DFT results

MgCoBr4 in C2/m; r2SCAN+U+rVV10; average QTAIM atomic volume of Mg: 5.8 Å^3; average QTAIM atomic volume of Co: 11.6 Å^3; average QTAIM atomic volume of Br: 34.1 Å^3
iron platinum in I4₁/amd, #141; r2SCAN; site-resolved magnetic moment (Fe): 3.28 Bohr magnetons; site-resolved magnetic moment (Pt): 0.46 Bohr magnetons [observed: FePt (CuAuI type, P4/mmm): ordered moment 2.8 μB (for Fe, 300 K, atomically ordered)]